Ir3Fe3Ni (Cmcm) was studied in DFT (r2SCAN) (remark: not the ground state; doubtful), where its volume per atom equals 12.9 Å3/atom.

Ir2O2F3(110) (C2/c, #15) (film thickness 8.7 Å) was studied in hybrid DFT (HSE06), where its ionization potential (IP) equals 6.16 eV.

Within DFT (PBEsol), As substituting for Se in Cd2SnS2Se (P3m1) (1 in 4) is found to have a substitution energy E_sub of 0.99 eV.

Within optB88-vdW, KRhSe2(10-10) (P-3m1, #164) (film thickness 9.9 Å) is found to have a computed energy gap of 0.28 eV.

Within AM05, a B atom occupying a N lattice site (B_N) in pyrite-type SiN2 (1/16 substitution) (remark: doubtful: the moment doesn't fit the electron count, so bands are partly filled on this k-mesh) is found to have a net spin magnetisation per cell of 1.836 μB and a largest local magnetic moment (spin contribution) of 0.206 μB.

In2PAs(100) (Pmn21, #31) (film thickness 6.3 Å) was studied in hybrid DFT (HSE06), where its surface energy per unit area equals 0.66 J m-2.

Within DFT (PBEsol), the (11-20) surface of RbKCd2As2 (P-3m1) (9.0 Å film) is found to have a CBM depth below vacuum of 3.04 eV.

A (0001) film of MnPt2Ni9 (thickness ≈ 12 Å, indexed as {111} in the underlying cubic cell, Pd substituted for the outermost Ni) was studied in DFT (r2SCAN), where its spin polarisation near the Fermi level equals -56.49 % and its largest local magnetic moment (spin contribution) equals 3.942 μB.

MgPtIn(110) (F-43m, #216) (film thickness 6.7 Å) was studied in DFT (r2SCAN), where its mean nearest-neighbour distance equals 2.673 Å, its vertical distance between the film's topmost and bottommost nuclei equals 4.358 Å and its shortest interatomic distance d_min equals 2.647 Å.

Within DFT (PBEsol), Cu2In5GaP4S4 (I-42m, #121) is found to have a ΔH_f of -0.37 eV per atom.

MgCd2 (Fmmm, #69) was studied in SCAN, where its DOS near E_F (about ±0.4 eV) equals 0.343 states/eV per atom.

Sc2Zr3Zn2(11-20) (R3m, #160) (film thickness 9.5 Å) was studied in r2SCAN+SOC (remark: doubtful: it includes the strain energy of another functional's geometry), where its surface energy per unit area equals 1.54 J m-2.

Within OFR2, the (100) surface of TiCu4 (I4/m) (11.6 Å film) is found to have a vacuum work function of 4.47 eV.

Within DFT (PBEsol), InGaPSb(100) (Pmm2, #25) (film thickness 18.9 Å) is found to have a CBM depth below vacuum of 4.26 eV.

Within DFT (PBEsol), Pb3S2Se (Immm, #71) is found to have a G_VRH of 31.50 GPa, a Hill-averaged Young's modulus of 79.95 GPa, a Poisson's ratio ν_H in the Hill approximation of 0.269, an isotropic aggregate V_P of 3.540 km/s and a polycrystalline transverse sound velocity of 1.990 km/s.

Within TM, Ti4Si2CdSb5 (Cm, #8) (dopants far apart) (remark: doubtful: it includes the strain energy of another functional's geometry) is found to have a defect pairing energy (negative when pairing is favourable) of -0.085 eV.